{"compound": "amorphous In3GaZn2O8 with an amorphous HfO2 overlayer", "system": "Ga atom (bonded to 5 O at 1.88 to 2.05 Å; 3.1 Å from the defect's centre; 3.5 Å into the amorphous In3GaZn2O8 from the interface) at an O vacancy with added 2 H (charge +4; 2.1 Å into the amorphous In3GaZn2O8 from the interface) in a stack", "method": "PBEsol ΔSCF on HSE06 geometries", "remark": "atoms' shifts narrowly missed their lab check; one small model of the interface; includes a wider rearrangement of the stack; the passivant doesn't stay bonded at the defect", "Ga 2p binding energy shift relative to the average inside the defect-free amorphous In3GaZn2O8 [eV]": 0.81, "initial-state (IS) core-level shift ΔEIS of Ga 2p, with the mean binding energy inside the defect-free amorphous In3GaZn2O8 taken as zero [eV]": 0.79, "Ga 2p CLS, screening part (ref. mean line inside defect-free a-In3GaZn2O8) [eV]": 0.02}
{"compound": "non-crystalline In–Ga–Zn oxide with [In]:[Ga]:[Zn] = 2:1:1", "system": "metal with a share of the trapped electrons at an O vacancy (charge 0)", "method": "LAK ΔSCF on r²SCAN geometries", "remark": "not checked against measurements; a learned potential made the glass; some sites may ionize in a larger cell", "mean shift in Ga 2p core-electron binding energy (ΔCEBE) across 21 sites where the atom is gallium, measured from that element's average in the defect-free film [eV]": -0.30, "Ga 2p XPS binding-energy shift from the element's average in the defect-free film (lowest of 21 sites occupied by Ga) [eV]": -0.82, "XPS binding-energy shift of Ga 2p from the gallium average in the defect-free film (highest value among 21 sites where the probed atom is Ga) [eV]": 0.14, "1σ width of the Ga 2p core-level shift (CLS) distribution for the 21 sites where that species is Ga [eV]": 0.26, "mean Ga 2p core-level binding-energy shift over the 18 sites bonded to 3 O (relative to the Ga mean in the defect-free film) [eV]": -0.34, "mean Ga 2p core-level binding-energy shift over the 3 sites bonded to 4 O (relative to the Ga mean in the defect-free film) [eV]": -0.07}
{"compound": "HfO2 on GaN(0001)", "system": "Ga atom (bonded to 4 N at 1.93 to 2.01 Å; 2.0 Å from the defect's centre; 1.5 Å into the GaN from the interface at the N face (000-1) of GaN) at an N dangling bond (backed by three Ga) (charge +1; 0.9 Å into the GaN from the interface at the N face (000-1) of GaN) in a stack", "method": "r²SCAN ΔSCF on HSE06 geometries", "remark": "atoms' shifts narrowly missed their lab check; one small model of the interface; the defect has rebonded away from its first site", "Ga 2p core-level shift relative to the mean binding energy inside defect-free GaN [eV]": 0.06}
{"compound": "amorphous In-Ga-O with In:Ga = 1:2", "system": "Ga atom (neighbours O at 1.79, 1.83 and 1.88 Å; H at 1.65 Å; nearest metal Ga at 2.96 Å; 1.65 Å from the defect) at an O vacancy holding two H (charge +2; as one H on metal and a hydroxyl; the missing O was bonded to 2 Ga; nearest metals Ga at 1.8 Å, Ga at 2.0 Å, Ga at 2.7 Å, In at 3.3 Å and In at 3.5 Å)", "method": "r²SCAN ΔSCF", "remark": "not checked against measurements; a learned potential made the glass; without the cell's charged background, about 0.2 eV higher per unit of positive charge", "EB(Ga 2p) − ⟨EB(Ga 2p, defect-free film)⟩ [eV]": 0.53}
{"compound": "gallium monoarsenide (GaAs)", "system": "As antisite on the Ga site complexed with substitutional B on the Ga site, charge +2, atom: Ga with 4 As at 2.43 to 2.50 Å, 3.9 Å from the defect", "method": "r²SCAN ΔSCF", "remark": "such values missed their lab check, which had only other elements; one k-point can split like atoms by about 0.3 eV", "Ga 2p BE shift vs. pristine crystal [eV]": 0.51, "initial-state component of the gallium 2p XPS chemical shift, referenced to the defect-free host [eV]": 0.53, "screening contribution to the Ga 2p binding-energy shift with respect to the pristine crystal [eV]": -0.02}
{"compound": "amorphous In-Ga-O with In:Ga = 1:5", "system": "Ga atom (with a share of the trapped electrons; neighbours O at 1.89, 1.94 and 1.96 Å; nearest metal Ga at 2.55 Å; 1.41 Å from the defect) at an O vacancy (charge 0; the missing O was bonded to 3 Ga; nearest metals Ga at 1.4 Å, Ga at 1.7 Å, Ga at 2.8 Å, Ga at 3.1 Å and Ga at 3.3 Å)", "method": "HSE06 ΔSCF on r²SCAN geometries", "remark": "not checked against measurements; a learned potential made the glass; includes a lasting rearrangement of the glass", "EB(Ga 2p) − ⟨EB(Ga 2p, defect-free film)⟩ [eV]": -0.97}
{"compound": "gallium monophosphide (GaP)", "system": "substitutional Be on the Ga site, charge -1, atom: Ga with 4 P at 2.35 to 2.37 Å, 3.8 Å from the defect", "method": "HSE06 ΔSCF on r²SCAN geometries", "remark": "such values missed their lab check, which had only other elements; one k-point can split like atoms by about 0.3 eV", "Ga 2p BE shift vs. pristine crystal [eV]": -0.34}
{"compound": "GaN(1-100) with an overlayer of SiO2", "system": "Ga atom (bonded to 1 O at 1.81 Å and 3 N at 1.85 to 2.00 Å; 1.8 Å from the defect's centre; 0.8 Å into the GaN from the interface) at an N dangling bond (backed by three Ga) (charge -1; 0.8 Å into the GaN from the interface) in a stack", "method": "PBEsol ΔSCF on HSE06 geometries", "remark": "atoms' shifts narrowly missed their lab check; one small model of the interface", "Ga 2p core-level shift relative to the same atom in the defect-free structure [eV]": -1.07, "contribution of initial-state effects to the gallium 2p XPS shift compared with the same atom without the defect [eV]": -1.03, "final-state component of the Ga 2p CLS vs. the same atom in the defect-free cell [eV]": -0.04}
{"compound": "non-crystalline In–Ga–Zn oxide with [In]:[Ga]:[Zn] = 1:4:1", "system": "Ga atom (with a share of the trapped electrons; neighbours O at 1.83, 1.90 and 1.91 Å; nearest metal In at 2.64 Å; 1.48 Å from the defect) at an O vacancy (charge 0; the missing O was bonded to 1 In, 1 Ga and 1 Zn; nearest metals Ga at 1.5 Å, In at 1.8 Å, Zn at 2.5 Å, Ga at 3.3 Å and Ga at 3.5 Å)", "method": "LAK ΔSCF on r²SCAN geometries", "remark": "not checked against measurements; a learned potential made the glass", "EB(Ga 2p) − ⟨EB(Ga 2p, defect-free film)⟩ [eV]": -0.79}
{"compound": "amorphous Ga-Zn oxide (Ga:Zn = 5:1)", "system": "Ga atom (with a share of the trapped electrons; neighbours O at 1.87, 1.89 and 1.95 Å; nearest metal Ga at 2.39 Å; 4.68 Å from the defect) at interstitial H (charge -1; as a hydroxyl; nearest metals Ga at 2.4 Å, Zn at 2.5 Å, Zn at 2.5 Å, Ga at 2.6 Å and Ga at 2.7 Å)", "method": "LAK ΔSCF on r²SCAN geometries", "remark": "not checked against measurements; a learned potential made the glass; metals trap two of the electrons; includes a lasting rearrangement of the glass; without the cell's charged background, about 0.2 eV higher per unit of positive charge", "EB(Ga 2p) − ⟨EB(Ga 2p, defect-free film)⟩ [eV]": -0.28}
{"compound": "magnesium monoxide (MgO)", "system": "substitutional Ga on the Mg site complexed with substitutional Na on the Mg site, charge 0, atom: Ga with 6 O at 2.00 to 2.07 Å, part of the defect", "method": "HSE06 ΔSCF on r²SCAN geometries", "remark": "such values missed their lab check, which had only other elements", "Ga 2p XPS chemical shift vs. Ga on the Mg site (q = +1) [eV]": -0.42}
{"compound": "wurtzite GaN", "space_group": "P63mc", "system": "In on Ga's site next to interstitial Ga, charge +1, atom: Ga with 3 N at 1.90 to 2.13 Å and 5 Ga at 2.24 to 2.64 Å, part of the defect", "method": "PBEsol ΔSCF on r²SCAN geometries", "remark": "such values missed their lab check, which had only other elements", "Ga 2p BE shift vs. pristine crystal [eV]": 0.44}
{"compound": "amorphous In-Ga-O with In:Ga = 3:1", "system": "Ga atom (neighbours O at 1.82, 1.83, 1.83 and 1.94 Å; nearest metal In at 3.06 Å; 3.17 Å from the defect) at interstitial H (charge +1; as a hydroxyl; nearest metals Ga at 2.5 Å, In at 2.5 Å, Ga at 2.7 Å, In at 2.7 Å and Ga at 3.0 Å)", "method": "r²SCAN ΔSCF", "remark": "not checked against measurements; a learned potential made the glass; includes a lasting rearrangement of the glass; without the cell's charged background, about 0.2 eV higher per unit of positive charge", "EB(Ga 2p) − ⟨EB(Ga 2p, defect-free film)⟩ [eV]": 0.09}
{"compound": "Al0.25Ga0.75N coherently grown on (0001)-oriented GaN", "system": "Ga atom (bonded to 3 N at 1.87 Å; 2.4 Å from the defect's centre; 4.3 Å into the Al0.25Ga0.75N from the interface at the Ga face (0001) of GaN) at an N vacancy (charge +3; 3.5 Å into the Al0.25Ga0.75N from the interface at the Ga face (0001) of GaN) in a stack", "method": "HSE06 ΔSCF", "remark": "atoms' shifts narrowly missed their lab check; one small model of the interface; the alloy is an ordered stand-in", "Ga 2p core-level shift relative to the same atom in the defect-free structure [eV]": 1.91}
{"compound": "non-crystalline In–Ga–Zn oxide with [In]:[Ga]:[Zn] = 3:1:1", "system": "Ga atom (neighbours O at 1.80, 1.80, 1.84 and 1.88 Å; nearest metal Ga at 2.92 Å; 2.58 Å from the defect) at interstitial H (charge +1; as a hydroxyl; nearest metals In at 2.5 Å, Ga at 2.6 Å, Zn at 2.6 Å, In at 2.6 Å and In at 2.7 Å)", "method": "HSE06 ΔSCF on r²SCAN geometries", "remark": "not checked against measurements; a learned potential made the glass; without the cell's charged background, about 0.2 eV higher per unit of positive charge", "EB(Ga 2p) − ⟨EB(Ga 2p, defect-free film)⟩ [eV]": -0.01}
{"compound": "amorphous In-Ga-Zn oxide (In:Ga:Zn = 1:3:6)", "system": "Ga atom (with a share of the trapped electrons; neighbours O at 1.89, 1.92 and 1.96 Å; nearest metal Zn at 2.56 Å; 1.62 Å from the defect) at an O vacancy (charge 0; the missing O was bonded to 1 Ga and 2 Zn; nearest metals Zn at 1.3 Å, Ga at 1.6 Å, Ga at 2.8 Å, Zn at 2.9 Å and Zn at 3.4 Å)", "method": "HSE06 ΔSCF on r²SCAN geometries", "remark": "not checked against measurements; a learned potential made the glass", "EB(Ga 2p) − ⟨EB(Ga 2p, defect-free film)⟩ [eV]": -0.57}
{"compound": "amorphous Ga-Zn oxide (Ga:Zn = 2:1)", "system": "Ga atom (neighbours O at 1.83, 1.83 and 1.86 Å; H at 1.63 Å; nearest metal Zn at 3.07 Å; 1.63 Å from the defect) at interstitial H (charge -1; as H on metal; nearest metals Ga at 1.6 Å, Zn at 1.8 Å, Ga at 3.0 Å, Ga at 3.1 Å and Ga at 3.2 Å)", "method": "LAK ΔSCF on r²SCAN geometries", "remark": "not checked against measurements; a learned potential made the glass; usually not the lowest form at this charge; includes a lasting rearrangement of the glass; without the cell's charged background, about 0.2 eV higher per unit of positive charge", "EB(Ga 2p) − ⟨EB(Ga 2p, defect-free film)⟩ [eV]": 0.04}
{"compound": "amorphous InGaZnO4 with an amorphous HfO2 overlayer", "system": "Ga atom (bonded to 4 O at 1.80 to 1.90 Å; 2.4 Å from the defect's centre; 6.8 Å into the amorphous InGaZnO4 from the interface) at an O vacancy with added 2 H (charge +4; 5.5 Å into the amorphous InGaZnO4 from the interface) in a stack", "method": "HSE06 ΔSCF", "remark": "atoms' shifts narrowly missed their lab check; one small model of the interface; includes a wider rearrangement of the stack; atoms move off their sites; the passivant doesn't stay bonded at the defect", "Ga 2p binding energy shift relative to the average inside the defect-free amorphous InGaZnO4 [eV]": 0.89}
{"compound": "amorphous In-Ga oxide (In:Ga = 1:1)", "system": "Ga atom (with a share of the trapped electrons; neighbours O at 1.88, 1.90 and 1.94 Å; nearest metal In at 2.86 Å; 1.31 Å from the defect) at an O vacancy (charge 0; the missing O was bonded to 2 In and 2 Ga; nearest metals Ga at 1.3 Å, In at 1.9 Å, In at 2.2 Å, Ga at 2.6 Å and Ga at 3.6 Å)", "method": "LAK ΔSCF on r²SCAN geometries", "remark": "not checked against measurements; a learned potential made the glass", "EB(Ga 2p) − ⟨EB(Ga 2p, defect-free film)⟩ [eV]": -0.95}
{"compound": "amorphous Ga-Zn-O with Ga:Zn = 1:2", "system": "Ga atom (with a share of the trapped electrons; neighbours O at 1.88, 1.94, 1.96 and 2.11 Å; nearest metal Ga at 2.56 Å; 1.87 Å from the defect) at an O vacancy holding one H (charge -1; as H on metal; the missing O was bonded to 3 Ga; nearest metals Ga at 1.5 Å, Ga at 1.9 Å, Ga at 2.0 Å, Zn at 2.5 Å and Zn at 3.4 Å)", "method": "LAK ΔSCF on r²SCAN geometries", "remark": "not checked against measurements; a learned potential made the glass; it may ionize in a larger cell; metals trap two of the electrons, and in HSE06 such forms are almost never as stable as charge +1; without the cell's charged background, about 0.2 eV higher per unit of positive charge", "EB(Ga 2p) − ⟨EB(Ga 2p, defect-free film)⟩ [eV]": -0.88}
{"compound": "non-crystalline In–Ga–Zn oxide with [In]:[Ga]:[Zn] = 3:2:1", "system": "Ga atom (neighbours O at 1.81, 1.88 and 1.92 Å; H at 1.53 Å; nearest metal Zn at 2.75 Å; 1.53 Å from the defect) at an O vacancy with two H 2.1 and 4.1 Å away (charge +2; as one H on metal and a hydroxyl; the missing O was bonded to 1 In and 2 Ga; the metals nearest to the vacant site are Ga at 2.4 Å, In at 2.5 Å, Ga at 2.6 Å, In at 3.2 Å and In at 3.3 Å)", "method": "HSE06 ΔSCF on r²SCAN geometries", "remark": "not checked against measurements; a learned potential made the glass; without the cell's charged background, about 0.2 eV higher per unit of positive charge", "EB(Ga 2p) − ⟨EB(Ga 2p, defect-free film)⟩ [eV]": 0.06}
{"compound": "amorphous In3GaZn2O8 with an amorphous Al2O3 overlayer", "system": "Ga atom (bonded to 4 O at 1.91 to 2.08 Å and 1 N at 2.04 Å; bonded to the added N; 1.0 Å into the amorphous In3GaZn2O8 from the interface) at an O vacancy with added N (charge +1; 0.1 Å into the amorphous In3GaZn2O8 from the interface) in a stack", "method": "r²SCAN ΔSCF on HSE06 geometries", "remark": "atoms' shifts narrowly missed their lab check; one small model of the interface", "Ga 2p core-level shift relative to the same atom in the defect-free structure [eV]": 0.17}
{"compound": "amorphous Ga-Zn-O with Ga:Zn = 1:1", "system": "Ga atom (with a share of the trapped electrons; neighbours O at 1.85, 1.86 and 1.94 Å; nearest metal Ga at 2.31 Å; 1.98 Å from the defect) at an O vacancy holding one H (charge -1; as H on metal; the missing O was bonded to 2 Ga and 1 Zn; nearest metals Ga at 1.4 Å, Ga at 2.0 Å, Zn at 2.0 Å, Ga at 3.3 Å and Ga at 3.5 Å)", "method": "HSE06 ΔSCF on r²SCAN geometries", "remark": "not checked against measurements; a learned potential made the glass; metals trap two of the electrons; includes a lasting rearrangement of the glass; without the cell's charged background, about 0.2 eV higher per unit of positive charge", "EB(Ga 2p) − ⟨EB(Ga 2p, defect-free film)⟩ [eV]": -0.66}
{"compound": "non-crystalline In–Ga–Zn oxide with [In]:[Ga]:[Zn] = 1:2:1", "system": "nearest metal to an H on metal at an O vacancy holding one H (charge -1; with two electrons trapped on metals)", "method": "HSE06 ΔSCF on r²SCAN geometries", "remark": "not checked against measurements; a learned potential made the glass; without the cell's charged background, about 0.2 eV higher per unit of positive charge; some sites may ionize in a larger cell; some sites aren't minima in HSE06; some sites include a lasting rearrangement of the glass; most sites are probably less stable than at charge +1", "mean shift in Ga 2p core-electron binding energy (ΔCEBE) across 15 sites where the atom is gallium, measured from that element's average in the defect-free film [eV]": -0.27, "Ga 2p XPS binding-energy shift from the element's average in the defect-free film (lowest of 15 sites occupied by Ga) [eV]": -0.84, "XPS binding-energy shift of Ga 2p from the gallium average in the defect-free film (highest value among 15 sites where the probed atom is Ga) [eV]": 0.27, "ΔEB(Ga 2p) averaged over the 9 sites with a first coordination shell of 3 O and 1 H, measured from the mean Ga value in the film without defects [eV]": -0.19, "ΔEB(Ga 2p) averaged over the 6 sites with a first coordination shell of 4 O and 1 H, measured from the mean Ga value in the film without defects [eV]": -0.38}